First-principles data

According to r²SCAN+U, K2TlCeBr6 (P21/c) has a Ce 4f orbital occupancy per atom of 1.2, a centroid of the occupied Ce 4f PDOS (E_VBM = 0) of -0.14 eV, a Br 4p orbital occupancy per atom of 5.5 and a centroid of the occupied Br 4p PDOS (E_VBM = 0) of -2.27 eV.
At the r2SCAN meta-GGA level, SrGa2Sn2 (I4/mmm, No. 139) shows a Sr 4d projected DOS at the Fermi level (states/eV per Sr atom) of 0.20, a Ga 4s projected DOS at the Fermi level (states/eV per Ga atom) of 0.058, a Ga 4p projected DOS at the Fermi level (states/eV per Ga atom) of 0.21, a Sn 5s projected DOS at the Fermi level (states/eV per Sn atom) of 0.060 and a Sn 5p projected DOS at the Fermi level (states/eV per Sn atom) of 0.33.
According to r²SCAN+rVV10, Ni2PtTe6 (C2/m, No. 12) has a volume-specific absorption cross-section σ_abs/V of a small sphere in H₂O (400–700 nm) of 18 μm²/μm³ and a volume-specific absorption cross-section σ_abs/V of a small sphere in H₂O (700–1350 nm) of 4.1 μm²/μm³.
At the r2SCAN meta-GGA level, TiNb2Ir9 (P4/mmm) shows a Ti 3d projected DOS at the Fermi level (states/eV per Ti atom) of 0.20, a Nb 4d projected DOS at the Fermi level (states/eV per Nb atom) of 0.19 and an Ir 5d projected DOS at the Fermi level (states/eV per Ir atom) of 0.41.
At the HSE06 hybrid DFT level, Tl3GeTe3 (P-1, No. 2) shows a calculated band gap E_g of 1.02 eV.
At the r²SCAN+rVV10 level, antimony-121 Mössbauer spectra of Na2AgSbCl8 (P2/m, No. 10) shows a Sb Mössbauer isomer shift with respect to InSb of 4.10 mm/s, a signed quadrupole coupling constant (QCC) of Sb of -1.74 mm/s, an antimony electric field gradient (V_zz) of 3.98 ×10²¹ V/m² and an electric field gradient asymmetry η at the antimony nucleus of 0.02.
At the r2SCAN meta-GGA level, BaC2O4·H2O (C2/m, No. 12) shows an O 2p orbital occupancy per atom of 4.8 and a centroid of the occupied O 2p PDOS (E_VBM = 0) of -3.20 eV.
At the r2SCAN meta-GGA level, FeRhAs6 (C2/m, No. 12) shows a DOS at the Fermi level of 0.050 per eV per atom.
At the HSE06 hybrid DFT level, Y2Co2Si (C2/c) shows a calculated band gap E_g of 0.00 eV.
According to r2SCAN meta-GGA, TiNiCuAl (F-43m, No. 216) has a C11 of 215 GPa, a C12 of 142 GPa and a C44 of 112 GPa.
According to r2SCAN meta-GGA, BaCa2MoN4 (Pbca, No. 61) has a distance to the convex hull of 0.0 meV/atom, an energy of cohesion of 5.07 eV/atom and a density of 4.43 g/cm³.
According to r2SCAN meta-GGA, Zr2FeNi3 (R-3m, No. 166) has a nickel electric field gradient (V_zz) of -1.01 ×10²¹ V/m², an electric field gradient asymmetry η at the nickel nucleus of 0.01, an unsigned quadrupole coupling constant (QCC) of Ni of 3.98 MHz and a position of the highest-frequency peak in the nickel NQR spectrum of 1.99 MHz.
At the r²SCAN+U level, ScWMoO6 (P-31c, No. 163) shows an average Bader volume of Sc of 8.3 Å³, an average Bader volume of W of 8.5 Å³, an average Bader volume of Mo of 12.8 Å³ and an average Bader volume of O of 12.5 Å³.
At the r2SCAN meta-GGA level, Ca3(BO3)P (P63/mmc, No. 194) shows an average QTAIM charge of Ca of 1.53 e, an average QTAIM charge of B of 2.41 e, an average QTAIM charge of P of -2.13 e and an average QTAIM charge of O of -1.62 e.
According to r²SCAN+rVV10 shifted to the HSE06 gap, C10H13ClN4O3 (P-1) has a n (λ = 589 nm, E at 49° to a) of 1.56, a n (λ = 589 nm, E at 42° to a) of 1.83 and a refractive index at 589 nm at 10° to the c axis of 1.91.
According to r²SCAN+rVV10, C12H23NO4 (Cc, No. 9) has an average QTAIM charge of C of 0.34 e, an average QTAIM charge of H of 0.09 e, an average QTAIM charge of O of -1.27 e and an average QTAIM charge of N of -1.14 e.
According to r²SCAN shifted to the HSE06 gap, BiZnVO5 (P21/c, No. 14) has an E_onset (direct absorption, α = 1/μm) of 4.31 eV, a calculated absorption edge offset above E_g of 0.07 eV, an E_onset (direct absorption, α = 10/μm) of 4.37 eV, a linear absorption coefficient (direct transitions, 589 nm) of 0.00 per μm and a photovoltaic efficiency limit of a 0.5 μm film from direct optical transitions of 0.0 %.
At the r²SCAN+rVV10 level, AsCl5 (Pmmn) shows a calculated band gap E_g of 1.58 eV.
At the r2SCAN meta-GGA level, YRh2Sn (Fm-3m, No. 225) shows a plasma frequency ω_p of 4.33 eV, a Fermi-surface rms average of v_F of 5.19 ×10⁵ m/s, a resistivity–mean free path product (ρλ) of 14.6 ×10⁻¹⁶ Ω m² and a transport spin polarization of 56 %.
According to r2SCAN meta-GGA, Ba3PdPt (C2/m, No. 12) has a palladium electric field gradient (V_zz) of -7.77 ×10²¹ V/m², an electric field gradient asymmetry η at the palladium nucleus of 0.67, an unsigned quadrupole coupling constant (QCC) of Pd of 124 MHz and a position of the highest-frequency peak in the palladium NQR spectrum of 34.7 MHz.
According to r2SCAN meta-GGA, Zr4InBi2 (I-42d, No. 122) has a calculated band gap E_g of 0.00 eV.
According to r²SCAN+rVV10, PtVTe2 (P21/c, No. 14) has a V spin moment magnitude (with SOC) of 1.69 μB.
According to r2SCAN meta-GGA, MnNi6Rh2 (C2/m) has a bulk modulus K of 195 GPa.
According to r2SCAN meta-GGA, Sc2Pd5Au5 (C2/m, No. 12) has a C11 of 196 GPa, a C12 of 141 GPa, a C13 of 123 GPa, a C22 of 200 GPa, a C23 of 135 GPa and a C33 of 200 GPa.
At the r2SCAN meta-GGA level, Ti3PdPtIn3 (P-6, No. 174) shows a net magnetization of 0.07 Bohr magnetons per atom.
At the HSE06 hybrid DFT level, RbRuF5 (C2/c, No. 15) shows a calculated smallest direct gap of 2.52 eV.
At the r²SCAN+U+rVV10 level, KTlFe2Cl8 (C2/m) shows an atomic volume of 30.1 Å^3/atom.
According to r²SCAN+U, Cs2RbUCl6 (Pmmn) has a nearest-neighbour bond length d(U–Cl) of 2.75 angstrom, a nearest-neighbour bond length d(Rb–Cl) of 3.19 angstrom and a nearest-neighbour bond length d(Cs–Cl) of 3.49 angstrom.
At the r2SCAN meta-GGA level, Y6C4Te (Cmcm) shows a bare intraband plasma frequency ħω_p of 1.47 eV, a minimum principal-axis bare plasma energy ħω_p,min of 0.86 eV, a position of the lowest plasmon resonance of 13.38 eV, a solar absorptance α_s (opaque) of 62 %, a daylight transmittance of a 10 nm film of 43 % and a spectral width of the indefinite-permittivity range of 0.02 eV.
At the r2SCAN meta-GGA level, Ir2ZnAl (Fm-3m, No. 225) shows a C11 of 388 GPa, a C12 of 173 GPa and a C44 of 137 GPa.
According to r2SCAN meta-GGA, Mn2Hg5 (P4/mbm) has a L* (CIELAB colour) of 86, a CIELAB red-green coordinate a* of -1, a b* (CIELAB color) of 1 and a C* value in CIELAB color space of 2.
According to r2SCAN meta-GGA, Y2MgPt3Ga4 (P-4m2, No. 115) has a plasma frequency ω_p of 4.87 eV, a Fermi-surface rms average of v_F of 5.92 ×10⁵ m/s, a resistivity–mean free path product (ρλ) of 12.9 ×10⁻¹⁶ Ω m², a smallest principal plasma frequency of 2.72 eV, a plasma frequency along the direction where it is highest of 5.65 eV and a ρ_0λ along the best axis of 9.67 ×10⁻¹⁶ Ω m².